Simulation summary

B<sub>2</sub>Al<sub>2</sub>PSb<sub>2</sub>As (C2)
functional: r2SCAN-L
calculated minimum direct band gap: 0.522 eV

In<sub>2</sub>Ga<sub>2</sub>Al<sub>3</sub>As<sub>7</sub> (R3m)
functional: r2SCAN+D3(BJ)
calculated minimum direct band gap: 0.809 eV